amorphous InGaZnO$_{4}$ with a low mass density of 5.53 g cm⁻³, In atom (bonded to 5 O; 3.48 Å from the defect) at interstitial H (charge +1; as a hydroxyl; nearest metals In at 2.5 Å, Zn at 2.6 Å, In at 2.6 Å, Zn at 2.7 Å and Ga at 2.9 Å)
functional: HSE06 on r²SCAN geometries
remark: such values missed their lab check, which had only other elements; a learned potential made the glass; includes a lasting rearrangement of the glass
C_Q(¹¹⁵In): 170 MHz